DFT results

[r2SCAN] β-gallium oxide (C2/m), interstitial aluminum diffusion, path: the lowest for long-range travel along one line, charge +3 (remark: a rival form or path lies close; it may have changed its form; not checked against measurements): activation energy for migration under -2% biaxial strain in the (001) plane = 0.972 eV
[PBEsol] hcp ruthenium, diffusion of ruthenium-site manganese via ruthenium vacancies, path: the lowest for long-range travel (remark: a rival form or path lies close; it may have changed its form; this method missed its lab check): activation energy for migration under -2% biaxial strain in the (001) plane = 2.137 eV, activation energy for migration under +2% biaxial strain in the (001) plane = 1.894 eV
[r2SCAN] baddeleyite-type hafnium oxide, diffusion of hafnium-site silicon via hafnium vacancies, path: the lowest for long-range travel along one line, charge -4 (remark: a rival form or path lies close; it may have changed its form; not checked against measurements): activation energy for migration under -2% biaxial strain in the (001) plane = 4.452 eV
[r2SCAN] hafnium silicate (I41/amd), interstitial phosphorus diffusion, path: the lowest for long-range travel along one line, charge -1 (remark: it may have changed its form; not checked against measurements): activation energy for migration under -2% biaxial strain in the (001) plane = 0.882 eV
[PBEsol] C54 titanium disilicide, interstitial nitrogen diffusion, path: the lowest for long-range travel along one line (remark: a rival form or path lies close; it may have changed its form; not checked against measurements): activation energy for migration under -2% biaxial strain in the (001) plane = 0.849 eV
[r2SCAN] monoclinic zirconia (P21/c), diffusion of zirconium-site niobium via zirconium vacancies, path: the lowest for long-range travel along one line, charge -3 (remark: a rival form or path lies close; it may have changed its form; not checked against measurements): activation energy for migration under -2% biaxial strain in the (001) plane = 3.150 eV